1. amorphous SiBCN with 8 at.% H (Si₂₈B₂₄N₅₄C₈H₁₀ model), reaction Si-N + H2O → Si-OH + H-N of one molecule with one Si-N bond, at one 1.86 Å bond picked for a low transition state, with the attacked Si bonded to 3 N and 1 C, and the leaving N to 3 Si at angles of 107° and 119° to the bond, before the molecule comes: r²SCAN+rVV10 (remark: the glass is a bond-switching model) Bader effective charge of the Si being attacked 2.89 e, AIM charge on the departing nitrogen atom -2.25 e
2. H₁₂Si₁₀₈ model of a-Si:H with 10% H, reaction Si-Si + HF → Si-F + H-Si of one molecule with one Si-Si bond, at one 2.36 Å bond picked as typical, with the attacked Si bonded to 4 Si, and the leaving Si to 4 Si at angles of 88°, 102° and 111° to the bond, before the molecule comes: r²SCAN+rVV10 (remark: a learned potential made the glass) Bader effective charge of the Si being attacked 0.00 e, AIM charge on the departing silicon atom 0.04 e
3. amorphous SiOCN with 11 at.% H (Si₄₀O₄₀N₁₈C₁₀H₁₄ model), reaction Si-N + H2 → Si-H + H-N of one molecule with one Si-N bond, at one 1.77 Å bond picked as typical, with the attacked Si bonded to 1 O, 2 N and 1 C, and the leaving N to 3 Si at angles of 107° and 122° to the bond, in the product: r²SCAN+rVV10 (remark: the glass is a bond-switching model; the attacked bond doesn't fully break) Bader effective charge of the Si being attacked 2.99 e, AIM charge on the departing nitrogen atom -1.99 e, Bader effective charge of the attacking H atom from the molecule -0.70 e, Bader charge on the transferred H atom 0.45 e
4. amorphous phase of SiO₂, reaction Si-O + CH3OH → Si-OCH3 + H-O of one molecule with one Si-O bond, at the TS for cleavage of one typical Si–O bond (length 1.61 Å, Si–O–Si angle 158°, Si center bound to 4 O, departing O to 2 Si): r²SCAN+rVV10 (remark: a learned potential made the glass) Bader effective charge of the Si being attacked 3.24 e, AIM charge on the departing oxygen atom -1.50 e, QTAIM charge of the molecule's O atom -1.36 e, Bader charge on the transferred H atom 0.68 e
5. hydrogenated a-SiCN containing 39 atom % H (Si₃₆N₂₂C₂₈H₅₄ supercell), reaction Si-N + H2O → Si-OH + H-N of one molecule with one Si-N bond, product of attack at the Si of one SiN4 unit, on a typical 1.72 Å bond whose leaving N was shared by 3 Si at 120° and 127° to it: r²SCAN+rVV10 (remark: the glass is a bond-switching model; other bonds change too; the attacked bond doesn't fully break) Bader effective charge of the Si being attacked 3.09 e, AIM charge on the departing nitrogen atom -2.03 e, QTAIM charge of the molecule's O atom -1.50 e, Bader charge on the transferred H atom 0.45 e
6. amorphous phase of Hf₂Si₂O₅N₂, reaction Si-N + NH3 → Si-NH2 + H-N of one molecule with one Si-N bond, at one 1.72 Å bond picked as typical, with the attacked Si bonded to 2 O and 2 N, and the leaving N to 3 Si at angles of 109° and 128° to the bond, before the molecule comes: r²SCAN+rVV10 (remark: a learned potential made the glass) Bader effective charge of the Si being attacked 3.15 e, AIM charge on the departing nitrogen atom -2.31 e
7. fluorine-doped silicate glass (SiOF) with 7 at% F (Si₃₆F₈O₆₈ supercell), reaction Si-F + H2 → Si-H + HF of one molecule with one Si-F bond, at one 1.58 Å bond picked as typical, with the attacked Si bonded to F at 1.58, O at 1.61, O at 1.61 and O at 1.61 Å, and the leaving F to 1 Si, with the molecule beside it, before it reacts: r²SCAN+rVV10 (remark: the glass is a bond-switching model) Bader effective charge of the Si being attacked 3.28 e, AIM charge on the departing fluorine atom -0.84 e, Bader effective charge of the attacking H atom from the molecule 0.00 e, Bader charge on the transferred H atom 0.01 e
8. glassy phosphosilicate network of composition Si₃₂P₄O₇₄ with 0.125 P atoms per Si, reaction Si-O + NH3 → Si-NH2 + H-O of one molecule with one Si-O bond, at one 1.63 Å bond picked for a low transition state and for a low product, with the attacked Si bonded to 4 O, and the leaving O to 1 P and 1 Si at an angle of 155° to the bond, with the molecule beside it, before it reacts: r²SCAN+rVV10 (remark: the glass is a bond-switching model) Bader effective charge of the Si being attacked 3.25 e, AIM charge on the departing oxygen atom -1.58 e, QTAIM charge of the molecule's N atom -1.38 e, Bader charge on the transferred H atom 0.48 e
9. hydrogenated amorphous SiC with 42 atomic percent hydrogen (simulated as Si₄₀C₄₄H₆₀), reaction Si-Si + HF → Si-F + H-Si of one molecule with one Si-Si bond, at one 2.48 Å bond picked as typical, with the attacked Si bonded to 3 C and 1 Si, and the leaving Si to 3 C and 1 Si at angles of 99°, 107° and 110° to the bond, at the transition state: r²SCAN+rVV10 (remark: the glass is a bond-switching model; other bonds change too; the highest of 2 saddles) Bader effective charge of the Si being attacked 2.03 e, AIM charge on the departing silicon atom 2.30 e, QTAIM charge of the molecule's F atom -0.76 e, Bader charge on the transferred H atom 0.26 e
10. hydrogenated a-SiCN containing 21 atom % H (Si₄₆N₃₂C₂₆H₂₈ supercell), reaction Si-H + NH3 → Si-NH2 + H2 of one molecule with one Si-H bond, at one 1.47 Å bond picked as typical, with the attacked Si bonded to 1 H, 2 N and 1 C, and the leaving H to 1 Si, in the product: r²SCAN+rVV10 (remark: the glass is a bond-switching model) Bader effective charge of the Si being attacked 2.94 e, QTAIM charge of the molecule's N atom -1.69 e
11. organosilicate glass (SiCOH) with two methyl groups to three Si (modelled as Si27C18O45H54), reaction Si-O + HBr → Si-Br + H-O of one molecule with one Si-O bond, at one 1.61 Å bond picked as typical, with the attacked Si bonded to 4 O, and the leaving O to 2 Si at an angle of 145° to the bond, in the product: r²SCAN+rVV10 (remark: the glass is a bond-switching model) Bader effective charge of the Si being attacked 3.14 e, AIM charge on the departing oxygen atom -1.50 e, QTAIM charge of the molecule's Br atom -0.70 e, Bader charge on the transferred H atom 0.67 e
12. borophosphosilicate glass (BPSG) with 3 B and 2 P atoms per 14 Si atoms (Si₂₈B₆P₄O₇₅ cell), reaction Si-O + H2 → Si-H + H-O of one molecule with one Si-O bond, at the TS for cleavage of one typical Si–O bond (length 1.62 Å, Si–O–Si angle 136°, Si center bound to 4 O, departing O to 2 Si): r²SCAN+rVV10 (remark: the glass is a bond-switching model) Bader effective charge of the Si being attacked 3.20 e, AIM charge on the departing oxygen atom -1.52 e, Bader effective charge of the attacking H atom from the molecule -0.54 e, Bader charge on the transferred H atom 0.48 e
13. a-SiO₂ (1 OH per 6 Si, Si₃₆O₇₅H₆ supercell), reaction Si-O + H2 → Si-H + H-O of one molecule with one Si-O bond, prior to gas exposure, at one typical 1.62 Å bond between the Si to be attacked (bound to 4 O) and the leaving O (bound to 2 Si, bond angle 131°): r²SCAN+rVV10 (remark: the glass is a bond-switching model) Bader effective charge of the Si being attacked 3.27 e, AIM charge on the departing oxygen atom -1.63 e
14. amorphous phase of Al₂SiO₅, reaction Si-O + H2O → Si-OH + H-O of one molecule with one Si-O bond, at one 1.66 Å bond picked as typical, with the attacked Si bonded to 4 O, and the leaving O to 1 Si and 2 Al at angles of 106° and 116° to the bond, in the product: r²SCAN+rVV10 (remark: a learned potential made the glass; other bonds change too; the attacked bond doesn't fully break) Bader effective charge of the Si being attacked 3.24 e, AIM charge on the departing oxygen atom -1.52 e, QTAIM charge of the molecule's O atom -1.48 e, Bader charge on the transferred H atom 0.67 e
15. Si₅₂N₅₆H₁₆ model of Si-rich a-SiN:H with 13% hydrogen content, reaction Si-N + H2O → Si-OH + H-N of one molecule with one Si-N bond, at one 1.78 Å bond picked for a low transition state, with the attacked Si bonded to 3 N and 1 Si, and the leaving N to 3 Si at angles of 103° and 113° to the bond, at the transition state: r²SCAN+rVV10 (remark: the glass is a bond-switching model) Bader effective charge of the Si being attacked 2.68 e, AIM charge on the departing nitrogen atom -2.20 e, QTAIM charge of the molecule's O atom -1.36 e, Bader charge on the transferred H atom 0.59 e
16. amorphous phase of Si₂N₂O, reaction Si-O + H2O → Si-OH + H-O of one molecule with one Si-O bond, final state, one site selected for a low TS, site geometry: d(Si–O) = 1.63 Å, ∠Si–O–Si = 122°, neighbors: 3 O + 1 N (attacked Si), 2 Si (leaving O): r²SCAN+rVV10 (remark: a learned potential made the glass; the attacked bond doesn't fully break) Bader effective charge of the Si being attacked 3.21 e, AIM charge on the departing oxygen atom -1.52 e, QTAIM charge of the molecule's O atom -1.43 e, Bader charge on the transferred H atom 0.68 e
17. amorphous silicon oxycarbide with 9% C and no H (modelled as Si42C10O64), reaction Si-C + HF → Si-F + H-C of one molecule with one Si-C bond, at one 1.98 Å bond picked for a low product, with the attacked Si bonded to 3 O and 1 C, and the leaving C to 4 Si at angles of 108°, 108° and 120° to the bond, with the molecule beside it, before it reacts: r²SCAN+rVV10 (remark: the glass is a bond-switching model) Bader effective charge of the Si being attacked 3.09 e, AIM charge on the departing carbon atom -2.77 e, QTAIM charge of the molecule's F atom -0.79 e, Bader charge on the transferred H atom 0.75 e
18. organosilicate glass (SiCOH) with one methyl group to each Si (modelled as Si22C22O33H66), reaction Si-CH3 + HCl → Si-Cl + CH4 of one molecule with one Si-CH3 bond, at one 1.84 Å bond picked as typical, with the attacked Si bonded to 3 O and 1 C, and the leaving C to 3 H and 1 Si at angles of 111°, 111° and 111° to the bond, at the transition state: r²SCAN+rVV10 (remark: the glass is a bond-switching model) Bader effective charge of the Si being attacked 3.15 e, AIM charge on the departing carbon atom -0.38 e, QTAIM charge of the molecule's Cl atom -0.70 e, Bader charge on the transferred H atom 0.08 e
19. amorphous phase of HfSiO₄, reaction Si-O + H2 → Si-H + H-O of one molecule with one Si-O bond, at one 1.65 Å bond picked as typical, with the attacked Si bonded to 4 O, and the leaving O to 1 Si and 2 Hf at angles of 95° and 127° to the bond, in the product: r²SCAN+rVV10 (remark: a learned potential made the glass; other bonds change too) Bader effective charge of the Si being attacked 3.13 e, AIM charge on the departing oxygen atom -1.33 e, Bader effective charge of the attacking H atom from the molecule -0.69 e, Bader charge on the transferred H atom 0.63 e
20. OSG (SiCOH) with one methyl group per three Si atoms (modeled as Si₃₀C₁₀O₅₅H₃₀), reaction Si-CH3 + HCl → Si-Cl + CH4 of one molecule with one Si-CH3 bond, at one 1.84 Å bond picked for a low product, with the attacked Si bonded to 3 O and 1 C, and the leaving C to 3 H and 1 Si at angles of 111°, 111° and 111° to the bond, at the transition state: r²SCAN+rVV10 (remark: the glass is a bond-switching model) Bader effective charge of the Si being attacked 3.16 e, AIM charge on the departing carbon atom -0.50 e, QTAIM charge of the molecule's Cl atom -0.69 e, Bader charge on the transferred H atom 0.13 e
21. amorphous phase of La₂Si₂O₇, reaction Si-O + H2O → Si-OH + H-O of one molecule with one Si-O bond, at one 1.6 Å bond picked as typical, with the attacked Si bonded to 4 O, and the leaving O to 1 Si and 2 La at angles of 124° and 134° to the bond, with the molecule beside it, before it reacts: r²SCAN+rVV10 (remark: a learned potential made the glass; other bonds change too) Bader effective charge of the Si being attacked 3.22 e, AIM charge on the departing oxygen atom -1.54 e, QTAIM charge of the molecule's O atom -1.36 e, Bader charge on the transferred H atom 0.66 e
22. Si₄₄O₆₆ model of amorphous SiOₓ with x = 1.5, reaction Si-Si + H2O → Si-OH + H-Si of one molecule with one Si-Si bond, at one 2.42 Å bond picked for a low transition state and for a low product, with the attacked Si bonded to 2 O and 2 Si, and the leaving Si to 2 O and 2 Si at angles of 102°, 111° and 117° to the bond, in the product: r²SCAN+rVV10 (remark: the glass is a bond-switching model) Bader effective charge of the Si being attacked 2.44 e, AIM charge on the departing silicon atom 2.34 e, QTAIM charge of the molecule's O atom -1.50 e, Bader charge on the transferred H atom -0.67 e
23. amorphous phase of Si₃N₄, reaction Si-N + HCl → Si-Cl + H-N of one molecule with one Si-N bond, product of attack at the Si of one SiN4 unit, on a typical 1.8 Å bond whose leaving N was shared by 3 Si at 100° and 135° to it: r²SCAN+rVV10 (remark: a learned potential made the glass; other bonds change too; the molecule splits at another bond first) Bader effective charge of the Si being attacked 3.02 e, AIM charge on the departing nitrogen atom -1.97 e, QTAIM charge of the molecule's Cl atom -0.79 e, Bader charge on the transferred H atom 0.44 e
24. amorphous SiOₓ with x = 1.75 (modelled as Si40O70), reaction Si-O + H2O → Si-OH + H-O of one molecule with one Si-O bond, at one 1.62 Å bond picked as typical, with the attacked Si bonded to 4 O, and the leaving O to 2 Si at an angle of 125° to the bond, in the product: r²SCAN+rVV10 (remark: the glass is a bond-switching model) Bader effective charge of the Si being attacked 3.25 e, AIM charge on the departing oxygen atom -1.48 e, QTAIM charge of the molecule's O atom -1.49 e, Bader charge on the transferred H atom 0.68 e